First-principles data

monoclinic HfO2 (P21/c), Cr on Hf's site, charge +2, spin 1, about C1 symmetry, nucleus: O with 3 Hf at 2.15 to 2.20 Å and 1 O at 2.38 Å, 2.96 Å from the atom with the most spin
functional: r2SCAN on HSE06 geometries
remark: a lower, rearranged state exists
¹⁷O quadrupole coupling constant: -11.0 MHz
atomic spin population (Voronoi partitioning): 0.700 electrons

alpha-alumina (R-3c), vacancy–hydrogen defect pair (V<sub>Al</sub>–H<sub>i</sub>), charge 0, spin 1, about C1 symmetry, nucleus: O with 4 Al at 1.87 to 2.01 Å, 2.5 Å from the atom with the most spin
functional: DD-PBE0 on HSE06 geometries
remark: the ground state is unsure; the sign means little, as η is near 1
¹⁷O quadrupole coupling constant: -1.13 MHz

alpha-quartz silica (P3<sub>2</sub>21), aluminum substituting for silicon (Al<sub>Si</sub>), charge 0, spin 1/2, about C1 symmetry, nucleus: O with 1 Si at 1.60 Å and 1 Al at 1.71 Å, 2.67 Å from the atom with the most spin
functional: HSE
remark: HSE06, which gave the structure, may spread the hole too far; the sign means little, as η is near 1
¹⁷O quadrupole coupling constant: -3.18 MHz
asymmetry parameter of the electric-field-gradient (EFG) tensor: 0.98

monoclinic zirconia (P2<sub>1</sub>/c), titanium substituting for zirconium (Ti<sub>Zr</sub>), charge +1, spin 1/2, about C1 symmetry, nucleus: O with 1 Ti at 1.86 Å and 2 Zr at 2.19 to 2.24 Å, 2.61 Å from the atom with the most spin
functional: r2SCAN on HSE06 geometries
remark: a lower, rearranged state exists
¹⁷O quadrupole coupling constant: -1.87 MHz
atomic spin population (Voronoi partitioning): 0.100 electrons

β-Ga2O3 (C2/m), C on O's site, charge +1, spin 1/2, on the O site with 3 Ga at a mean 1.87 Å, about Cs symmetry, nucleus: O with 4 Ga at 1.83 to 2.10 Å, 2.72 Å from the atom with the most spin, mean of 2 alike
functional: r2SCAN on HSE06 geometries
remark: this charge is never the stable one
¹⁷O quadrupole coupling constant: -2.48 MHz
atomic spin population (Voronoi partitioning): 0.045 electrons

bixbyite In2O3 (Ia-3), Li on In's site, charge -1, spin 1/2, on the In site with 6 O at a mean 2.19 Å, about C1 symmetry, nucleus: O with 3 In at 2.17 to 2.28 Å, with the most spin
functional: r2SCAN on HSE06 geometries
remark: this charge is never the stable one
¹⁷O quadrupole coupling constant: -11.0 MHz
atomic spin population (Voronoi partitioning): 0.749 electrons

wurtzite zinc oxide (P6<sub>3</sub>mc), copper–vacancy defect pair (Cu<sub>Zn</sub>–V<sub>Zn</sub>), charge -1, spin 1, about Cs symmetry, nucleus: O with 1 Cu at 1.91 Å and 3 Zn at 2.01 to 2.03 Å, 1.91 Å from the atom with the most spin, mean of 2 alike
functional: r2SCAN on HSE06 geometries
¹⁷O quadrupole coupling constant: -3.16 MHz
atomic spin population (Voronoi partitioning): 0.186 electrons

HZO (Pc), oxygen vacancy (V<sub>O</sub>), polar orthorhombic phase, Hf and Zr in alternate (001) planes, charge +1, spin 1/2, on the O site with 1 Hf and 2 Zr at a mean 2.11 Å, about C1 symmetry, nucleus: O with 2 Zr at 2.06 to 2.13 Å and 1 Hf at 2.15 Å, 2.13 Å from the atom with the most spin
functional: r2SCAN on HSE06 geometries
¹⁷O quadrupole coupling constant: 0.78 MHz
atomic spin population (Voronoi partitioning): 0.046 electrons

bixbyite yttrium oxide, oxygen self-interstitial (O<sub>i</sub>), charge +1, spin 1/2, about C1 symmetry, nucleus: O with 1 O at 1.32 Å and 3 Y at 2.31 to 2.60 Å, 1.32 Å from the atom with the most spin
functional: r2SCAN on HSE06 geometries
remark: the sign means little, as η is near 1
¹⁷O quadrupole coupling constant: -15.0 MHz

zircon-type hafnium silicate, interstitial hydrogen (H<sub>i</sub>), charge 0, spin 1/2, about C2 symmetry, nucleus: O with 1 Si at 1.63 Å and 2 Hf at 2.12 to 2.26 Å, 2.49 Å from the atom with the most spin, mean of 2 alike
functional: HSE
remark: this charge is never the stable one; the sign means little, as η is near 1
¹⁷O quadrupole coupling constant: -2.91 MHz
asymmetry parameter of the electric-field-gradient (EFG) tensor: 0.93

rutile TiO2 (P42/mnm), vacancy of Ti, charge -1, spin 1/2, about C1 symmetry, nucleus: O with 3 Ti at 1.89 to 2.03 Å, 2.46 Å from the atom with the most spin
functional: PBEsol on HSE06 geometries
remark: this charge is never the stable one; the state is in doubt; the sign means little, as η is near 1
¹⁷O quadrupole coupling constant: -1.31 MHz